Computed values

Crystal, Symmetry, Case, Method, Remark, Result, observed
"HfO2 in the polar orthorhombic phase (space group Pca2_1, No. 29) with uncompensated V_O on 1.56% of O sites", -, "(111) thin film biaxially strained by -2%, Hf32O63 simulation cell", r²SCAN+rVV10, not checked against measurements, cell parameter a 5.180 Å; cell length b 4.979 Å; c-axis lattice parameter 5.002 Å, -
perovskite SrTiO3 with 2 La substituting for Sr and 1 Sr vacancy per 8 formula units, -, "most stable configuration found, fully relaxed, P-4m2 symmetry, pseudocubic a ≤ b ≤ c", PBEsol, not checked against measurements, lattice parameter along the a axis 3.870 Å; unit-cell dimension b 3.870 Å; c-axis lattice constant 3.892 Å; V/Z 58.28 Å³; mean interoctahedral B–X–B bond angle 168.1 degrees, -
Be-doped rock-salt MgO (1 Be replacing Mg in 16 formula units), -, "(001) epilayer, +2% equibiaxial strain, Cm symmetry, pseudocubic axes chosen so that a ≤ b", r²SCAN+rVV10, not checked against measurements, lattice parameter along the a axis 4.258 Å; unit-cell dimension b 4.258 Å; c-axis lattice constant 4.126 Å; V/Z 18.70 Å³; max. cell-angle deviation from 90° 0.2 degrees, -
polar orthorhombic (Pca21) HfO2 with Al on 12.5% of the cation sites and compensating vacancies on 3.12% of the O sites, -, "(111) film at 0% biaxial strain, one quasi-random Hf28Al4O62 cell", r²SCAN+rVV10, not checked against measurements; a more distorted form of the stress-free polar phase is lower, cell parameter a 5.246 Å; cell length b 4.965 Å; c-axis lattice parameter 5.020 Å, -
B3-type Al0.75Sc0.25N with cation-site occupancies of 2.08% Ca and 2.08% Hf, -, "zero external stress, random alloy modelled by one Al34Sc12HfCaN48 SQS", PBEsol, not checked against measurements, cell parameter a 4.523 Å, -
Cu3Au-type Cu3Pd, -, -, RPBE, -, unit-cell edge length a 3.7612 Å, "a = 3.7 Å (L1_2 (AuCu3 type), composition approximate)"
cubic (B1) Al0.67Sc0.33N with 6.25% Zn on the cation sublattice and 2.08% compensating vacancies on the N sublattice, -, "zero external stress, random alloy modelled by one Al29Sc16Zn3N47 SQS", LDA, not checked against measurements, cell parameter a 4.193 Å, -
polar orthorhombic (Pca21) ZrO2 with Ba on 3.12% of the cation sites and compensating vacancies on 1.56% of the O sites, -, "(111) film at +3% biaxial strain, one quasi-random Zr31BaO63 cell", LDA, not checked against measurements, cell parameter a 5.292 Å; cell length b 5.083 Å; c-axis lattice parameter 5.103 Å, -
Al2Ta3C, P4_132, -, r2SCAN, -, unit-cell edge length a 7.058 Å, -
Sc-doped wurtzite GaN with Sc on 4.17% of cation sites, -, "zero external stress, random alloy modelled by one Ga46Sc2N48 SQS", r²SCAN+rVV10, -, cell parameter a 3.190 Å; c-axis lattice parameter 5.183 Å, -
Al0.67Sc0.33N in the sodium chloride structure with Be occupying 2.08% of the cation positions and O occupying 2.08% of the anion positions, -, "zero external stress, random alloy modelled by one Al31Sc16BeN47O SQS", r²SCAN+rVV10, not checked against measurements, cell parameter a 4.211 Å, -
layered hexagonal (held flat) Al0.83Sc0.17N with La on 8.33% of the cation sites, -, "stress-free, one quasi-random Al36Sc8La4N48 cell", LDA, not checked against measurements, cell parameter a 3.434 Å; c-axis lattice parameter 4.285 Å, -
LiRh3, Imm2, axes a < c < b, PBEsol, -, unit-cell edge length a 2.640 Å; unit cell dimension b 8.538 Å; c-axis lattice parameter 4.625 Å, -
rock salt GaN with compensating vacancies on 2.08% of the cation sites and compensating vacancies on 2.08% of the N sites, -, "relaxed lattice, Ga47N47 simulation cell", PBEsol, -, cell parameter a 4.233 Å, -
polar orthorhombic (Pca21) ZrO2 with Ga on 6.25% of the cation sites and Nb on 6.25% of the cation sites, -, "stress-free, one quasi-random Zr28Ga2Nb2O64 cell", r²SCAN+rVV10, not checked against measurements, cell parameter a 5.275 Å; cell length b 5.030 Å; c-axis lattice parameter 5.064 Å, -
anatase cell of 16 TiO2 units with 1 of its titanium atoms replaced by tin, -, "P-4m2, cell relaxed at zero pressure, axes as in ideal anatase with a ≤ b", LDA, not checked against measurements, lattice parameter along the a axis 3.751 Å; unit-cell dimension b 3.751 Å; c-axis lattice constant 9.562 Å; V/Z 33.63 Å³, -
B3-type ZnO with cation-site occupancies of 16.7% Li and 16.7% B, -, "zero external stress, random alloy modelled by one Zn32Li8B8O48 SQS", r²SCAN+rVV10, not checked against measurements, cell parameter a 4.389 Å, -
anatase cell of 8 TiO2 units with 2 of its titanium atoms replaced by silicon, -, "SQS, no configurational averaging, zero stress, space group: C2/m, axes: ideal anatase cell, a ≤ b", LDA, not checked against measurements, lattice parameter along the a axis 3.670 Å; unit-cell dimension b 3.671 Å; c-axis lattice constant 9.263 Å; V/Z 31.19 Å³; max. cell-angle deviation from 90° 0.1 degrees, -
wurtzite-type AlN with zinc substituted on 25% and tin on 25% of the cation sites, -, "zero external stress, random alloy modelled by one Al24Zn12Sn12N48 SQS", r2SCAN, not checked against measurements, cell parameter a 3.242 Å; c-axis lattice parameter 5.232 Å, -
polar orthorhombic (Pca21) HfO2 with Tm on 12.5% of the cation sites and compensating vacancies on 3.12% of the O sites, -, "zero external stress, random alloy modelled by one Hf28Tm4O62 SQS", PBEsol, not checked against measurements, cell parameter a 5.234 Å; cell length b 5.050 Å; c-axis lattice parameter 5.098 Å, -
polar orthorhombic (Pca21) HfO2 with Ba on 3.12% of the cation sites and compensating vacancies on 1.56% of the O sites, -, "(111) film at 0% biaxial strain, one quasi-random Hf31BaO63 cell", LDA, not checked against measurements, cell parameter a 5.202 Å; cell length b 4.980 Å; c-axis lattice parameter 5.019 Å, -
zinc blende Al0.67Sc0.33N with Gd on 16.7% of the cation sites, -, "stress-free, one quasi-random Al24Sc16Gd8N48 cell", PBEsol, not checked against measurements, cell parameter a 4.680 Å, -
H-phase AlTi2N, -, -, r2SCAN, -, unit-cell edge length a 2.977 Å; c-axis lattice parameter 13.620 Å, "a = 2.994, c = 13.61 Å (H phase, hexagonal)"
Sc-doped wurtzite GaN with Sc on 37.5% of cation sites, -, "zero external stress, random alloy modelled by one Ga30Sc18N48 SQS", r2SCAN, -, cell parameter a 3.320 Å; c-axis lattice parameter 5.211 Å, -